{"compound": "CsGa3S5", "space_group": "P2_1/c, no. 14", "method": "DD-r2SCANH with spin-orbit coupling", "computed band gap E_g [eV]": 4.9}
{"compound": "cubic GeTe", "space_group": "Fm-3m", "method": "r2SCAN+rVV10", "magnetic moment per atom [Bohr magnetons per atom]": 0.0}
{"compound": "InSbTe3", "space_group": "R3m, no. 160", "method": "r2SCAN+rVV10", "average volume per atom [Å3/atom]": 35}
{"compound": "IrZnAl", "space_group": "I4mm, no. 107", "method": "HSE06", "computed band gap E_g [eV]": 0.0}
{"compound": "As2O2Se", "space_group": "P1", "method": "r2SCAN+rVV10", "magnetic moment per atom [Bohr magnetons per atom]": 0.0}
{"compound": "HfTaHgC", "space_group": "R3m, no. 160", "method": "PBEsol", "magnetic moment per atom [Bohr magnetons per atom]": 0.0}
{"compound": "Al2O3", "space_group": "Cm", "method": "r2SCAN", "enthalpy of formation [eV per atom]": -3.3, "experiment": "Al2O3 (phase not stated): formation enthalpy = -1676 kJ/mol (298.15 K)"}
{"compound": "LaScN2", "space_group": "R-3m, no. 166", "method": "HSE06", "computed minimum vertical gap between the valence and conduction bands [eV]": 1.14, "D_calc [g/cm³]": 5.99, "energy relative to competing phases [meV/atom]": 202}
{"compound": "GeSiH3", "space_group": "C2/m, no. 12", "method": "r2SCAN+rVV10", "modulus of elasticity in shear [GPa]": 13, "elastic modulus (E) [GPa]": 30}
{"compound": "InC3Te", "space_group": "R-3m", "system": "temperature: 300", "method": "r2SCAN+rVV10", "remark": "without scattering by electrons", "lattice thermal conductivity along the most conductive direction at 300 K (dispersion-corrected r2SCAN) [W/m-K]": 169.8, "isotope-pure κ_ph at T = 300 K, averaged over directions (BTE, r2SCAN) [W/m-K]": 126.61, "lattice thermal conductivity κ_a at 300 K from r2SCAN BTE calculations [W/m-K]": 169.81, "lattice thermal cond. κ_latt ∥ b (T = 300 K, r2SCAN, Boltzmann eq.) [W/m-K]": 169.81, "c-axis lattice thermal conductivity at 300 K from the Boltzmann transport equation with r2SCAN [W/m-K]": 0.75}
{"compound": "claudetite (arsenic trioxide)", "method": "DD-RSH-CAM with spin-orbit coupling", "computed band gap E_g [eV]": 6.3, "experiment": "band gap = 4.0 eV (monoclinic)"}
{"compound": "MoTe3O9", "space_group": "R-3, no. 148", "method": "r2SCAN+rVV10", "average volume per atom [Å3/atom]": 14}